DFT results

r2SCAN gives a Zn atom (bonded to 4 O; 3.30 Å from the defect) at an O vacancy holding two H (charge 0; as two H on metals; the missing O was bonded to 2 Ga and 1 Zn; nearest metals Ga at 1.7 Å, Ga at 2.0 Å, Zn at 2.4 Å, Zn at 3.0 Å and Zn at 3.3 Å) in amorphous gallium-zinc oxide (1:1 Ga:Zn) (remark: such values missed their lab check; a learned potential made the glass) a ⁶⁷Zn quadrupole coupling constant (C_Q) of -18.2 MHz and an asymmetry ηQ of the quadrupole coupling tensor of 0.86.